At the RPBE on r²SCAN geometries level, Os diffusion via vacancies in vanadium mononitride in P-6m2 (substituting for V, as a complex with a vacant V site) (remark: the same calculation in r2SCAN missed its lab check) shows an activation energy for diffusion with a frozen-in vacancy concentration of 2.24 eV.
According to r²SCAN, Sn diffusion via vacancies in tantalum monocarbide in Fm-3m (on the C sublattice, in a pair with one C vacancy) (remark: this method missed its lab check) has an activation energy for diffusion with a frozen-in vacancy concentration of 3.07 eV.
At the PBEsol on r²SCAN geometries level, Ag migration by the vacancy mechanism in OsAl in Pm-3m (on Os's site, paired with a vacancy of Os) (remark: the same calculation in r2SCAN missed its lab check; an upper bound) shows an activation energy for diffusion with a frozen-in vacancy concentration of 2.92 eV.
According to PBEsol on r²SCAN geometries, Sn diffusion via vacancies in tantalum diboride in P6/mmm (on the Ta sublattice, in a pair with one Ta vacancy) (remark: the same calculation in r2SCAN missed its lab check) has an activation energy for diffusion with a frozen-in vacancy concentration of 4.98 eV.
According to PBEsol on r²SCAN geometries, Y diffusion via vacancies in molybdenum monocarbide in P-6m2 (on the Mo sublattice, in a pair with one Mo vacancy) (remark: the same calculation in r2SCAN missed its lab check) has an activation energy for diffusion with a frozen-in vacancy concentration of 2.43 eV.
At the optB86b-vdW on r²SCAN geometries level, Li diffusion via vacancies in ScAl in Pm-3m (on the Sc sublattice, in a pair with one Sc vacancy) (remark: the same calculation in r2SCAN missed its lab check; the whole cell distorts, so it may depend on the cell's size; an upper bound) shows an activation energy for diffusion with a frozen-in vacancy concentration of 1.65 eV.
According to PBEsol on r²SCAN geometries, Pt migration by the vacancy mechanism in MoP in P-6m2 (on P's site, paired with a vacancy of P) (remark: the same calculation in r2SCAN missed its lab check) has an activation energy for diffusion with a frozen-in vacancy concentration of 1.57 eV.
At the r²SCAN level, Zn diffusion via vacancies in Ru2Al3 in I4/mmm (on the Al sublattice, in a pair with one Al vacancy) (remark: this method missed its lab check; an upper bound) shows an activation energy for diffusion with a frozen-in vacancy concentration of 0.91 eV.
According to RPBE on r²SCAN geometries, Pd diffusion via vacancies in zirconium monocarbide in Fm-3m (on the Zr sublattice, in a pair with one Zr vacancy) (remark: the same calculation in r2SCAN missed its lab check; a lower path may be missing) has an activation energy for diffusion with a frozen-in vacancy concentration of 1.76 eV.
At the PBEsol on r²SCAN geometries level, Fe diffusion via vacancies in titanium silicocarbide in P63/mmc (on the Si sublattice, in a pair with one Si vacancy) (remark: the same calculation in r2SCAN missed its lab check; a lower path may be missing) shows an activation energy for diffusion with a frozen-in vacancy concentration of 0.91 eV.
According to PBEsol on r²SCAN geometries, Y diffusion via vacancies in titanium disilicide in Fddd (substitutional on the Ti site, paired with V_Ti, lattice parameters a < b < c) (remark: the same calculation in r2SCAN missed its lab check; an upper bound) has an activation energy for diffusion with a frozen-in vacancy concentration of 3.78 eV.
According to PBEsol on r²SCAN geometries, Pd diffusion via vacancies in Nb4N3 in I4/mmm (on the Nb sublattice, in a pair with one Nb vacancy) (remark: the same calculation in r2SCAN missed its lab check) has an activation energy for diffusion with a frozen-in vacancy concentration of 3.09 eV.
According to optB86b-vdW on r²SCAN geometries, Ti diffusion via vacancies in ruthenium monoaluminide in Pm-3m (starting from Ti_Ru + V_Ru, lowest-energy pair with Ti moved to the Al site) (remark: the same calculation in r2SCAN missed its lab check; an upper bound) has an activation energy for diffusion with a frozen-in vacancy concentration of 1.93 eV.
At the PBEsol on r²SCAN geometries level, Mg diffusion via vacancies in hafnium monocarbide in Fm-3m (on the Hf sublattice, in a pair with one Hf vacancy) (remark: the same calculation in r2SCAN missed its lab check; a lower path may be missing) shows an activation energy for diffusion with a frozen-in vacancy concentration of 3.46 eV.
According to r²SCAN, Sn diffusion via vacancies in molybdenum mononitride in Pnma (replacing molybdenum, paired with a molybdenum vacancy, with b < c < a) (remark: this method missed its lab check; the perfect host can distort, which makes this less sure; a structure wasn't relaxed in its final electronic state) has an activation energy for diffusion with a frozen-in vacancy concentration of 1.85 eV.
According to r²SCAN, Bi diffusion via vacancies in purple gold in Fm-3m (on the Al sublattice, in a pair with one Al vacancy) (remark: this method missed its lab check; an upper bound) has an activation energy for diffusion with a frozen-in vacancy concentration of 0.52 eV.
According to r²SCAN, Hf migration by the vacancy mechanism in NiAl in Pm-3m (starting from Hf on Ni's site and a vacancy of Ni, whose lowest pair has Hf moved to Al's site) (remark: this method missed its lab check; an upper bound) has an activation energy for diffusion with a frozen-in vacancy concentration of 2.34 eV.